Simulation summary

transition-state theory on optB88-vdW//r2SCAN+rVV10 gives the reaction O-[C4H12NSi]* + Hf(NO3)4 → O-Hf(NO3)3* + [C4H12NSi]NO3 at a full inhibitor layer of bis(dimethylamino)dimethylsilane (bound by SiMe2(NMe2)2 + H* → SiC4H12N* + C2H7N; 1.7 per nm²) on amorphous HfO2 with 6.7×10¹⁴ OH/cm² (surface cell area 1.19 nm², p = 10 Pa) (remark: not checked against measurements; an unconfirmed saddle; one patch of a glass that a learned potential made; with estimated vibrations) a log10 of the net turnover frequency in s⁻¹ at 150 °C, neglecting competing reactions of -17.6, a log10 of the net turnover frequency in s⁻¹ at 250 °C, neglecting competing reactions of -15.0 and a log10 of the net turnover frequency in s⁻¹ at 350 °C, neglecting competing reactions of -13.2.
r2SCAN+rVV10 predicts that the reaction [C5H8N]* + Hf(NMe2)4 → NMe2* + [C5H8N]Hf(NMe2)3* (Hf(NMe2)4 = tetrakis(dimethylamido)hafnium) at a full inhibitor layer of pentanenitrile (bound by BuCN → C5H8N* + ½ H2; 2.5 per nm²) on clean Ru(0001) surface (slab cell with a surface area of 1.57 nm²) (remark: not checked against measurements; a structure isn't fully relaxed; from a constrained structure, not a true saddle) has a transition-state energy referenced to the reactants at infinite separation of 1.17 eV and a transition-state energy relative to the adsorbed state of 2.04 eV.
ωB97M-V//r2SCAN+rVV10 predicts that the reaction O-H* + HfCp(NMe2)3 → O-Hf(NMe2)3* + CpH (HfCp(NMe2)3 = (cyclopentadienyl)tris(dimethylamido)hafnium) on Si(100)-2×1 fully covered by H–Si–Si–OH dimers with the same orientation along the row (slab cell with a surface area of 1.18 nm²) (remark: not checked against measurements) has a reaction energy from the separated reactants to the adsorbed products of -0.77 eV, a ΔE, separated reactants → separated products of -0.62 eV, a net reaction energy with reactants and products at infinite separation and the surface annealed of -0.73 eV and a product desorption energy of 0.15 eV.
transition-state theory on r2SCAN+rVV10 gives the reaction Ru(tmm)(CO)3 → Ru(tmm)(CO)2* + CO (Ru(tmm)(CO)3 = tricarbonyl(trimethylenemethane)ruthenium) at a full inhibitor layer of 3-hexyne (bound by hexyne + H* → C6H11*; 2.8 per nm²), less one molecule per cell, on OH-covered wurtzite CoO(0001) (5.7 bridging OH/nm²) as a model for the native oxide on Co (surface cell area 1.40 nm², p = 10 Pa) (remark: not checked against measurements; an unconfirmed saddle; with estimated vibrations) an Arrhenius activation energy for reaction from the adsorbed state (250 °C) of 1.69 eV, a log10(A / s⁻¹) for the reaction from the adsorbed state at 250 °C of 13.0, a log10 of the forward rate constant from the adsorbed state (s⁻¹) at 250 °C of -3.3, a decadic logarithm of the reverse reaction rate constant, k in s⁻¹, at 250 °C of 8.2 and a log10 of the reaction probability at 250 °C of -15.2.
transition-state theory on rev-vdW-DF2//r2SCAN+rVV10 gives the reaction Si2Cl6 → Si(SiCl3)Cl2* + Cl* at a full inhibitor layer of aniline (bound by aniline → C6H6N* + ½ H2; 5.4 per nm²), less one molecule per cell, on clean Cu(111) surface (surface cell area 1.48 nm², p = 10 Pa) (remark: not checked against measurements; with estimated vibrations) an Arrhenius activation energy for reaction from the adsorbed state (400 °C) of 1.86 eV, a log10 of the forward rate constant from the adsorbed state (s⁻¹) at 400 °C of -0.9, a decadic logarithm of the reverse reaction rate constant, k in s⁻¹, at 400 °C of -2.0 and a log10 of the forward turnover frequency in s⁻¹ at 400 °C, neglecting the reverse reaction of -12.4.
r2SCAN+rVV10 predicts that tricarbonyl(2,3-dimethylbutadiene)ruthenium adsorbed on TiN(111) with a full monolayer of O at the next-layer N lattice sites and 1/3 ML H bonded to O (slab cell with a surface area of 0.93 nm²) (remark: not checked against measurements) has an energy change on adsorption of the intact molecule (negative if bound) of -0.85 eV.
r2SCAN+rVV10 gives bis(ethylcyclopentadienyl)ruthenium adsorbed on a full inhibitor layer of bis(dimethylamino)dimethylsilane (bound by SiMe2(NMe2)2 + H* → SiC4H12N* + C2H7N; 2.0 per nm²) on native oxide of molybdenum, modeled as amorphous MoO3 with 4.1 OH per nm² (slab cell with a surface area of 1.46 nm²) (remark: not checked against measurements; one patch of a glass that a learned potential made) an energy change on adsorption of the intact molecule (negative if bound) of -0.76 eV.
transition-state theory on optB88-vdW//r2SCAN+rVV10 gives the reaction O-H* + HfCl4 → O-HfCl3* + HCl at a full inhibitor layer of (dimethylamino)trimethylsilane (bound by SiMe3(NMe2) → SiC3H9* + C2H6N*; 0.7 per nm²) on dehydrated amorphous SiO2 with 1.4 free OH groups per nm² and strained, exposed Si atoms (surface cell area 1.45 nm², p = 10 Pa) (remark: not checked against measurements; one patch of a glass that a learned potential made; the slab has a lower form; with estimated vibrations) an Arrhenius activation energy for reaction from the adsorbed state (250 °C) of 0.51 eV, a log10 of the forward rate constant from the adsorbed state (s⁻¹) at 250 °C of 8.8, a decadic logarithm of the reverse reaction rate constant, k in s⁻¹, at 250 °C of 9.5 and a log10 of the reaction probability at 250 °C of -0.2.
transition-state theory on rev-vdW-DF2//r2SCAN+rVV10 predicts that the reaction Hf(OtBu)4 → Hf(OtBu)3* + OtBu* (Hf(OtBu)4 = tetrakis(tert-butoxo)hafnium) at a full inhibitor layer of butanethiol (bound by BuSH → C4H9S* + ½ H2; 6.1 per nm²), less one molecule per cell, on bare W(110) (1.48 nm² cell, gas at 10 Pa) (remark: not checked against measurements; a surface atom is drawn up, over an unknown barrier; from a constrained structure, not a true saddle; the final products' energy is unknown; the reference layer relaxed to a lower form; with estimated vibrations) has a log10 of the net turnover frequency in s⁻¹ at 150 °C, neglecting competing reactions of -79.0, a log10 of the net turnover frequency in s⁻¹ at 250 °C, neglecting competing reactions of -65.3 and a log10 of the net turnover frequency in s⁻¹ at 350 °C, neglecting competing reactions of -55.9.
transition-state theory on rev-vdW-DF2//r2SCAN+rVV10 predicts that the reaction MoCl5 → MoCl4* + Cl* at a full inhibitor layer of aniline (bound by aniline + OH* → C6H6N* + H2O; 3.8 per nm²), less one molecule per cell, on disordered RuO2 layer on Ru(0001), with 3.8 OH per nm² (a model of ruthenium's native oxide) (surface cell area 1.57 nm², p = 10 Pa) (remark: not checked against measurements; from a constrained structure, not a true saddle; its electronic state is in doubt; one patch of a glass that a learned potential made; the product can fall back, so it assumes a further step that takes 1 s; with estimated vibrations) has a log10 of the net turnover frequency in s⁻¹ at 250 °C, neglecting competing reactions of 4.1, a log10 of the net turnover frequency in s⁻¹ at 400 °C, neglecting competing reactions of 3.5 and a log10 of the net turnover frequency in s⁻¹ at 550 °C, neglecting competing reactions of 0.3.
HSE06-D3(BJ)//r2SCAN+rVV10 gives the reaction Ru(dmbd)(CO)2* + H2 → RuH(CO)2(dmbd·H)* on hydroxylated monoclinic ZrO2(-111), with 4.5 bridging OH per nm², carrying the product of Ru(dmbd)(CO)3 → Ru(dmbd)(CO)2* + CO (slab cell with a surface area of 1.33 nm²) (remark: not checked against measurements; an unconfirmed saddle) a transition-state energy relative to the adsorbed state of 1.36 eV and a transition-state energy referenced to the reactants at infinite separation of 1.14 eV.
rev-vdW-DF2//r2SCAN+rVV10 predicts that the reaction Ru(chd)(CO)2* + H2 → Ru(chd)(CO)2(H2) (which leaves the surface) on β-Si3N4(0001) with 6.0 OH and 6.0 NH per nm², carrying the product of Ru(chd)(CO)3 → Ru(chd)(CO)2* + CO (slab cell with a surface area of 1.50 nm²) (remark: not checked against measurements; the reference surface relaxed to a lower form; the slab has a lower form) has a transition-state energy relative to the adsorbed state of 0.42 eV, a transition-state energy referenced to the reactants at infinite separation of 0.35 eV, a reaction energy from the separated reactants to the adsorbed products of -0.20 eV, a ΔE, separated reactants → separated products of 0.25 eV and a product desorption energy of 0.45 eV.
transition-state theory on optB88-vdW//r2SCAN+rVV10 predicts that the reaction MoCl5 → MoCl4* + Cl* at a full inhibitor layer of aniline (bound by aniline → C6H6N* + H*; 3.6 per nm²) on clean (111) face of CoSi2 exposing a Si-Co-Si triple layer (surface cell area 1.10 nm², p = 10 Pa) (remark: not checked against measurements; an unconfirmed saddle; the adsorbed precursor is ionized, so this holds only at about one per cell; with estimated vibrations) has an Arrhenius activation energy for reaction from the adsorbed state (400 °C) of 0.66 eV, a log10 of the forward rate constant from the adsorbed state (s⁻¹) at 400 °C of 6.3 and a log10 of the forward turnover frequency in s⁻¹ at 400 °C, neglecting the reverse reaction of 1.7.
r2SCAN+rVV10 gives the reaction [C3H4F3S]* + MoO2Cl2 → Cl* + [C3H4F3S]MoO2Cl* at a full inhibitor layer of CF3C2H4SH (bound by CF3C2H4SH → C3H4SF3* + ½ H2; 5.9 per nm²), less one molecule per cell, on clean Mo(110) surface (slab cell with a surface area of 1.54 nm²) (remark: not checked against measurements; from a constrained structure, not a true saddle; the reference layer relaxed to a lower form; the top may be a constrained point on the way into the layer) a transition-state energy referenced to the reactants at infinite separation of 0.47 eV.
transition-state theory on r2SCAN+rVV10 predicts that the reaction Ru(EtCp)(dmpd) → C14H19Ru* + H* (by C-H scission; Ru(EtCp)(dmpd) = (2,4-dimethylpentadienyl)(ethylcyclopentadienyl)ruthenium) on clean C54-TiSi2(001) (surface cell area 1.57 nm², p = 10 Pa) (remark: this method missed its lab check on sticking probabilities; a higher saddle may lie on the way; other bonds change too; the slab has a lower form; with estimated vibrations) has a decadic logarithm of the reverse reaction rate constant, k in s⁻¹, at 250 °C of -2.3.
transition-state theory on optB88-vdW//r2SCAN+rVV10 gives tricarbonyl(trimethylenemethane)ruthenium adsorbed on a full inhibitor layer of (dimethylamino)trimethylsilane (bound by SiMe3(NMe2) + H* → SiC3H9* + C2H7N; 2.8 per nm²) on hydroxylated wurtzite ZnO(0001), with 5.6 bridging OH per nm² (1.44 nm² cell, gas at 10 Pa) (remark: not checked against measurements; the polar slab has an unscreened field; with estimated vibrations) a log10 of the equilibrium site occupancy (fraction of sites) by the intact molecule at 250 °C, neglecting reactions of -9.6.
rev-vdW-DF2//r2SCAN+rVV10 gives MoO2Cl2 adsorbed on a full inhibitor layer of (dimethylamino)dimethyl(octyl)silane (bound by SiMe2(nOct)(NMe2) + H* → SiC10H23* + C2H7N; 2.7 per nm²) on amorphous Al2O3 with 7.2×10¹⁴ OH/cm² (slab cell with a surface area of 1.11 nm²) (remark: not checked against measurements; one patch of a glass that a learned potential made; the slab has a lower form) an energy change on adsorption of the intact molecule (negative if bound) of -0.58 eV.